formula & space group & system & method & remark & result \\
\hline
the product complex of the gas-phase protolysis W((CH3)3CN)2(N(CH3)2)2 + HI → W((CH3)3CN)2(N(CH3)2)I + HN(CH3)2 & - & singlet & ωB97M-V//ωB97X-D3(BJ) & not checked against measurements & relative enthalpy ΔH at 298 K (isolated reactants taken as zero) -128.2 kJ/mol \\
gas-phase reaction Rh(hfac)(CO)$_2$ + Si$_2$H$_6$ → Rh(SiH$_3$)$_2$(hfac)(CO)$_2$ & - & hfac: hexafluoroacetylacetonate & transition-state theory with Eckart tunneling on PBE0-D3(BJ)//ωB97X-D3(BJ) & the same calculation in ωB97M-V missed its lab check on rates; may be far slower at low pressure & log10 of the high-pressure-limit rate constant (cm³ molecule⁻¹ s⁻¹) at 100 °C -24.4; log10 of the high-pressure-limit rate constant (cm³ molecule⁻¹ s⁻¹) at 200 °C -22.4; log10 of the high-pressure-limit rate constant (cm³ molecule⁻¹ s⁻¹) at 300 °C -21.0; log10 of the high-pressure-limit rate constant (cm³ molecule⁻¹ s⁻¹) at 400 °C -20.1 \\
an O vacancy near the interface of orthorhombic Hf0.5Zr0.5O2(100) on amorphous Al2O3 & - & 5.1 Å into the amorphous Al2O3 from interface 2, at a site bonded to 3 Al & DFT-r2SCAN & one site in one model; shallow levels aren't counted; a lower structure may be missing & stable charge state (E$_F$ at VBM of orthorhombic Hf$_{0.5}$Zr$_{0.5}$O$_2$) 2 e; thermodynamically stable charge state at E$_F$ = E$_{CBM}$ of orthorhombic Hf$_{0.5}$Zr$_{0.5}$O$_2$ 0.00 e \\
c-elemental silicon & - & substitutional Bi next to substitutional S (Bi$_{\mathrm{Si}}$–S$_{\mathrm{Si}}$), most favourable atomic arrangement for each defect charge & DFT-HSE06 & - & change in defect formation energy at -1.5% volumetric strain under hydrostatic deformation, charge state 0 108 meV; change in defect formation energy at +1.5% volumetric strain under hydrostatic deformation, charge state 0 -110 meV; strain-induced change in formation energy of the defect in charge state 0, most favourable orientation, (001) biaxial strain of -2% 63 meV; change in defect formation energy at -1% strain under uniaxial stress along [110] for charge state 0, most favorable orientation -9 meV; change in defect formation energy at +1% strain under uniaxial stress along [110] for charge state 0, most favorable orientation -81 meV \\
the gas-phase protolysis SiH2(N(CH3)2)(NH2) + NH3 → SiH(N(CH3)2)(NH2)2 + H2 & - & - & r2SCAN-D4//ωB97X-D3(BJ) & - & 298 K reaction enthalpy -64.3 kJ/mol \\
cubic indium(III) phosphide & F$\bar{4}$3m, cubic & C substitutional on P next to the P vacancy (C$_{\mathrm{P}}$–V$_{\mathrm{P}}$), charge +1, spin 1/2, about Cs symmetry, nucleus: C with 4 In at 2.17 to 2.26 Å, part of the defect, 6.62 Å from the atom with the most spin & r2SCAN on HSE06 geometries & this charge is never the stable one & atomic spin population (Voronoi partitioning) 0.007 electrons \\
β-phase Ga$_2$O$_3$ (010) facet with a hydroxyl layer of 5.8 terminally bound and 5.8 bridge-bonded OH per nm² & - & Zr atom (in C9H17N2Zr; bonded to 2 N and 5 C, and to 3 O of the surface) of the adsorbed product of the step O-H* + ZrCp(NMe2)3 → O-Zr(C5H5)(NMe2)2* + HNMe2, adsorbed at an areal density of 0.73/nm² & PBEsol ΔSCF on r2SCAN+rVV10 geometries & not checked against measurements; the product may have lower forms; less sure for a transition metal in a compound & Zr 3d5/2 BE shift relative to Zr with 3 N and 5 C neighbors in free ZrCp(NMe2)3 molecules 0.64 eV \\
glassy In$_2$O$_3$ & - & O atom (bonded to 3 In at 2.00 to 2.22 Å), defect-free quenched configuration #7 & r2SCAN with semicore states & such values missed their lab check; a learned potential made the glass; the sign means little, as η is near 1 & C_Q(¹⁷O) 5.05 MHz \\
H$_2$PO$_4$⁻ attack on a TaO(OH)$_2$-OTaO(OH)$_2$ cluster representing Ta$_2$O$_5$ with Ta–O bond rupture in aqueous medium & - & 3 additional explicit water molecules, 1 M etchant, pathway in which the metal first binds the incoming group & r2SCAN-D4/SMD//B3LYP-D4 & this method missed its lab check; the change with temperature is unreliable; the metal has fewer neighbors than in many solids, so may react far more easily than its film; the metal may hold too few waters; ωB97M-V's barriers on metals are below measured ones; forms with a further bridge, which can be much lower, were left out & log10(k$_{Eyring}$/s⁻¹) per bond at 80 °C with 1 mol/L etchant 4.3; log10(k$_{Eyring}$/s⁻¹) per bond at 160 °C with 1 mol/L etchant 5.8 \\
reaction Mo((CH3)3CN)2(N(CH3)2)2* → Mo((CH3)3CN)2(CH3NCH2)(N(CH3)2)* + H* on Mo(321) precovered with 3.0 N(CH3)2 per nm² & - & A = 1.67 nm² & rev-vdW-DF2 & this method missed its lab check on clean surfaces' barriers; any barrier to entering the layer is left out; further bonds break past the saddle & E$_{TS}$ relative to the gas-phase reactant 0.43 eV \\
TaN(100) (cubic, clean, distorted) & - & surface N atom (bonded to 5 Ta, and to Si of the adsorbate; 0.5 Å below the adsorbate-free surface's top heavy atom) beside intact adsorbed trisilylamine, adsorbed at an areal density of 0.65/nm² & r2SCAN on r2SCAN+rVV10 geometries & the thin slab distorts; the surface is metastable, as it has a lower form; at best metastable, as a reacted form is lower; a bond of the surface opens & ground-state Bader charge of N -1.99 e; q$_{Bader}$(N) with the core hole (hole charge included) -1.60 e \\
a-In–Ga–Zn–O with cation ratio In:Ga:Zn = 1:3:2 & - & Ga atom (bonded to 4 O; 3.93 Å from the defect) at an O vacancy with one H 3.6 Å away (charge -1; as H on metal; the missing O was bonded to 1 Ga and 3 Zn; the metals nearest to the vacant site are Zn at 1.2 Å, Ga at 1.6 Å, Zn at 2.4 Å, Ga at 3.0 Å and Ga at 3.5 Å) & DFT-r2SCAN & such values missed their lab check; a learned potential made the glass; metals trap two of the electrons, and in HSE06 such forms are almost never as stable as charge +1 & NQCC C_Q for Ga-71 14.1 MHz; asymmetry η$_Q$ of the quadrupole coupling tensor 0.82 \\
Al(CH$_3$)$_3$* → Al(CH$_3$)$_2$* + CH$_3$* step on a mixed Al/Ir-terminated IrAl(110) slab carrying 7.8 co-adsorbed Cl per nm² & - & A = 1.02 nm² & optB88-vdW//rev-vdW-DF2 & this method puts whole depositions too far uphill; the layer rearranges into a higher form than its reference, and a lower one may exist; it may split as it lands & reaction energy with each species adsorbed separately -0.01 eV \\
AlTi$_2$C & P6$_3$/mmc, hexagonal & bound P–vacancy pair, with the vacancy on the C site, & DFT-r2SCAN & not checked against measurements & log10 of the vacancy-to-host-atom ratio at which half of the phosphorus is trapped at 100 °C -23.2; log10 of the vacancy-to-host-atom ratio at which half of the phosphorus is trapped at 400 °C -12.7; log10 of the vacancy-to-host-atom ratio at which half of the phosphorus is trapped at 800 °C -7.9 \\
Ti diffusing along the (11$\bar{2}$4)[1$\bar{1}$00] STGB of hcp Ru & - & - & DFT-PBEsol & the same calculation in r2SCAN missed its lab check & Ti_Ru–V_Ru pair migration barrier along [1$\bar{1}$00] 2.32 eV; Ti_Ru–V_Ru pair migration barrier along [22$\bar{4}$$\bar{3}$] 2.35 eV; Ti interstitial(cy) migration barrier along [1$\bar{1}$00] 1.86 eV; Ti interstitial(cy) migration barrier along [22$\bar{4}$$\bar{3}$] 1.64 eV \\
ordered Hf$_{0.5}$Zr$_{0.5}$O$_2$ & Pc, monoclinic & Y substitutional on Zr next to the O vacancy (Y$_{\mathrm{Zr}}$–V$_{\mathrm{O}}$), polar orthorhombic phase, Hf and Zr in alternate (001) planes, charge +2, spin 1/2, on the O site with 1 Hf and 2 Zr at a mean 2.11 Å, about C1 symmetry, nucleus: Hf with 7 O at 2.05 to 2.22 Å, 2.14 Å from the atom with the most spin & DFT-HSE06 & the isotropic part lacks core polarization & hafnium-177 hyperfine interaction tensor eigenvalue closest to zero -21.3 MHz; principal component of A(¹⁷⁷Hf) with the second-largest magnitude -22.8 MHz; principal component of A(¹⁷⁷Hf) with the largest absolute value -24.1 MHz \\